At the PBEsol level, Cs4IrRhBr10 (space group I4/mmm) shows a theoretical band gap of 0.00 eV.
At the HISS level, a nanosheet of Ga3InSe3Te (space group Cm) (thickness 1 layer) shows a theoretical band gap of 2.20 eV.
At the HSEsol level, the (11-20) facet of tristrontium dibismuthide (space group P-3m1) (14.1 Å thin film) shows a theoretical band gap of 0.50 eV.
According to HSE12, the (100) facet of ClHgTl (space group P4/nmm) (6.5 Å thin film) has a theoretical band gap of 2.57 eV.
At the PBEsol+U level, cesium hexabromouranate(IV) (space group Fm-3m) (remark: doubtful) shows a theoretical band gap of 0.00 eV.
At the HSEsol level, the (10-10) surface of V2W (space group P-3m1) (11.0 Å film) shows a theoretical band gap of 0.00 eV.
According to r2SCAN, CaGaPt2Si (space group P4/nmm) has a theoretical band gap of 0.00 eV.
At the HSE06 level, Ag3Co4Ni (space group Cmmm) shows a theoretical band gap of 0.00 eV.
At the HSE06 level, CNbTa3 (space group C2/m) shows a theoretical band gap of 0.00 eV.
At the LDA level, a nanosheet of S4Se2Sn3 (space group R3) (thickness of 2 layers) shows a theoretical band gap of 0.99 eV.
At the HSE06 level, the (100) facet of IrMg2Si2 (space group P4/mbm) (6.2 Å thin film) shows a theoretical band gap of 0.00 eV.
According to HSE12, the (11-20) surface of TiNbNi2Zn2 (space group P-3m1) (8.5 Å film) has a theoretical band gap of 0.00 eV.